| Crystal | Space group | Case | Theory | Nuclear quadrupole coupling constant (NQCC) of gallium-69 [MHz] | Spin density integrated over the atom's Voronoi cell [electrons] |
|---|---|---|---|---|---|
| wurtzite GaN | P63mc | Mo on Ga's site, charge +2, spin 1/2, about Cs symmetry, nucleus: Ga with 4 N at 1.91 to 2.02 Å, 3.25 Å from the atom with the most spin, mean of 2 alike | PBEsol on HSE06 geometries | 26.2 | 0.011 |